First-principles data

formula  symmetry  system  theory  γ_surf [J/m^2]
KLiO2Zn(11-5) slab  C2/m  -  r²SCAN  0.6
CuPr2Rh2(112) slab  Cmce  -  r²SCAN  1.3
BiS3Sb(100) slab  Pnma  -  r2SCAN+rVV10  0.2
Na2Sr2Ag15  R-3m  (11-23) surface  GGA-PBEsol  0.8